crystal; space group; functional; remark; result
triclinic TlHg2InBr4; P1; r2SCAN+rVV10; -; "Tl 6s orbital occupancy per atom 2.0; occupied Tl 6s band centre relative to the VBM -4.64 eV; Tl 6p orbital occupancy per atom 1.0; Hg 5d orbital occupancy per atom 10; occupied Hg 5d band centre relative to the VBM -5.16 eV; In 5s orbital occupancy per atom 0.9"
tetragonal ScHfFeRu; P4mm; r²SCAN; -; "mean atoms-in-molecules (AIM) charge on Sc 1.45 e; mean atoms-in-molecules (AIM) charge on Hf 1.35 e; mean atoms-in-molecules (AIM) charge on Fe -1.16 e; mean atoms-in-molecules (AIM) charge on Ru -1.64 e"
trigonal Cs3Ag2BaBr9; P-3m1; r2SCAN+rVV10; -; "shortest Ag–Br distance 2.69 angstrom; shortest Ba–Br distance 3.08 angstrom; shortest Cs–Br distance 3.83 angstrom"
rhombohedral Na3Er3ZrS8; R-3m; r2SCAN shifted to the HSE06 gap; 4f levels left out; "theoretical excess of the optical onset over the energy gap 0.17 eV; absorption threshold for vertical transitions at α = 10 μm⁻¹ 3.53 eV; direct contribution to the absorption coefficient at 589 nm 0.00 per μm; theoretical maximum power conversion efficiency of a 0.5 μm thick solar cell from direct absorption 5.5 %"
orthorhombic RhPtAuIn; Pmmm; r²SCAN; -; "free-carrier plasma energy without interband screening 5.10 eV; lowest of the three principal unscreened plasma energies 4.51 eV; lowest plasmon excitation energy 20.03 eV; plasmonic figure of merit −ε′/ε″ at 633 nm 0.27; αs (opaque sample) 39 %; luminous transmittance of a 10 nm thick film 25 %"
C22H30N4O6; P-1; r2SCAN+rVV10; -; "electron effective mass at 21° from the normal to the bc plane 11 mₑ; conduction-band effective mass at 15° to the b direction 23 mₑ"
tetragonal Li2TlNbS4; I-42m; r²SCAN; -; "shortest Nb–S distance 2.28 angstrom; shortest Li–S distance 2.55 angstrom; shortest Tl–S distance 3.18 angstrom"
YInSe3; R3m; HSE; -; theoretical bandgap 1.49 eV
monoclinic C11H15NO4; P2_1; r²SCAN; -; r2SCAN band gap before spin-orbit correction 3.67 eV
rhombohedral Fr2TaPo3O12; R-3m; r²SCAN; -; "average Bader volume of Fr 40.9 Å³; average Bader volume of Ta 9.1 Å³; average Bader volume of Po 12.4 Å³; average Bader volume of O 15.4 Å³"
orthorhombic Y12Cu5In; Immm; r²SCAN; -; "In 5p orbital occupancy per atom 2.8; occupied In 5p band center relative to the Fermi level -1.55 eV"
triclinic C6H8Li2O4; P-1; r2SCAN+rVV10; -; "elastic tensor component C24 -0.7 GPa; elastic tensor component C25 -1.2 GPa; elastic tensor component C26 0.1 GPa; elastic tensor component C34 0.7 GPa; elastic tensor component C35 0.0 GPa; elastic tensor component C36 0.1 GPa"
AgInGaSn; Pmm2; r²SCAN; -; resistivity–mean free path product along the worst axis 11.0 ×10⁻¹⁶ Ω m²
tetragonal TiRuRh6; P4/mmm; r²SCAN; -; formation energy -0.30 eV atom⁻¹
tetragonal MgRh2Sb; P4/mmm; r²SCAN; -; "CIE L* 76; CIELAB a* (+ red, − green) 3; CIE 1976 b* coordinate -3; C*ab 4"
orthorhombic SrCaAuSi3; Fmmm; r²SCAN; -; "partial DOS of Sr 4d states at EF per eV and Sr atom 0.20; partial DOS of Ca 3d states at EF per eV and Ca atom 0.11; partial DOS of Au 5d states at EF per eV and Au atom 0.020; partial DOS of Si 3p states at EF per eV and Si atom 0.10"